Computed values

ScAl₇N₈ in Cm, no. 8, As interstitial, ordered alloy by r²SCAN (remark: the guest may have taken a host atom's site) -> nearest-neighbour As–Al distance, charge state -3 2.24 Å